{"formula": "cubic InP(110) with a tetragonal HfO2(100) overlayer", "xc": "r²SCAN+rVV10 with HSE06 band edges", "E_v(HfO2) - E_v(InP) [eV]": -2.95, "E_c(HfO2) - E_c(InP) [eV]": 1.97}
{"formula": "rhombohedral CaPdF6(01-12) with a rhombohedral InF3(01-12) overlayer", "xc": "r²SCAN+rVV10 with HSE06 band edges", "E_v(InF3) - E_v(CaPdF6) [eV]": -0.752, "E_c(InF3) - E_c(CaPdF6) [eV]": 1.25}
{"formula": "post-perovskite CaPtO3(110) with a cubic BaF2(110) overlayer", "xc": "r²SCAN+rVV10 with HSE06 band edges", "E_v(BaF2) - E_v(CaPtO3) [eV]": -3.90, "E_c(BaF2) - E_c(CaPtO3) [eV]": 1.82}
{"formula": "anti-Ruddlesden-Popper Ca4P2O(001) with a cubic KMgF3(100) overlayer", "xc": "r²SCAN+rVV10 with HSE06 band edges", "E_v(KMgF3) - E_v(Ca4P2O) [eV]": -6.00, "E_c(KMgF3) - E_c(Ca4P2O) [eV]": 1.76}